| Crystal | Space group | System | Theory | ħω_min of the three N normal modes (frozen host) [meV] | N vibrational energy ħω (middle of three modes, frozen host lattice) [meV] | Highest vibrational mode energy ħω of N (host atoms fixed) [meV] |
|---|---|---|---|---|---|---|
| titanium diboride | P6/mmm, No. 191 | N interstitial defect (N<sub>i</sub>), additional low-energy N_i geometry, neighbours B ×2 and Ti ×3, nearest pristine-lattice B site at 1.61 Å | r²SCAN | 85 | 85 | 92 |
| RuTi | Pm-3m, No. 221 | N interstitial defect (N<sub>i</sub>), lowest-energy site, N coordinated by 2 Ru and 4 Ti | r²SCAN | 46 | 46 | 109 |
| pentatitanium trisilicide | P6<sub>3</sub>/mcm, No. 193 | N interstitial defect (N<sub>i</sub>), lowest-energy site, N coordinated by 6 Ti | r²SCAN | 55 | 57 | 57 |